First-principles data

β-silicon carbide, Mo at the Si position, 3C polytype, charge 0, spin 1, about Td symmetry, nucleus: Si with 4 C at 1.87 to 1.89 Å, 3.12 Å from the atom with the most spin, mean of 12 alike / HSE06 hybrid DFT (remark: the isotropic part lacks core polarization) / principal ²⁹Si hyperfine value (smallest in size): -22.7 MHz / principal ²⁹Si hyperfine value (middle in size): -22.7 MHz / principal ²⁹Si hyperfine value (largest in size): -27.0 MHz
silicon, S at a substitutional site, charge +1, spin 1/2, about Td symmetry, nucleus: Si with 4 Si at 2.35 to 2.36 Å, 4.5 Å from the atom with the most spin, mean of 6 alike / HSE06 hybrid DFT (remark: the isotropic part lacks core polarization) / principal ²⁹Si hyperfine value (smallest in size): -3.02 MHz / principal ²⁹Si hyperfine value (middle in size): -3.26 MHz / principal ²⁹Si hyperfine value (largest in size): -3.27 MHz